First-principles data

With ωB97X-D3(BJ), we obtain for gaseous BH(PH3)⁺ (doublet, cation of: hydrido(phosphine)boron) a B-H distance (center to ligand) of 1.181 Å, a B-P distance of 1.916 Å and a H-B-P angle of 135 degrees. Calculations on the gas-phase ligand exchange B(CH3)3 + AlH3 → BH(CH3)2 + AlH2(CH3) with ωB97X-D3(BJ) yield a B-H distance (new bond in the first product) of 1.21 Å, a B-H Mayer bond order (new bond in the first product) of 0.98, a Hirshfeld charge on the B in the first product of 0.19 e, a Al-C distance (new bond in the second product) of 1.95 Å, a Al-C Mayer bond order (new bond in the second product) of 1.07 and a Hirshfeld charge on the Al in the second product of 0.52 e. With ωB97X-D3(BJ), we obtain for gaseous BH2(SiH3) (name: (silyl)borane) a B-H distance (center to ligand) of 1.196 Å, a B-Si distance of 2.014 Å, a H-B-H angle of 117 degrees and a H-B-Si angle of 121 degrees. With ωB97X-D3(BJ), we obtain for gaseous BH2Ph⁺ (doublet, cation of: phenylborane) a B-H distance (center to ligand) of 1.196 Å, a B-C distance (center to ligand) of 1.547 Å, a C-B-H angle of 119 degrees and a H-B-H angle of 121 degrees.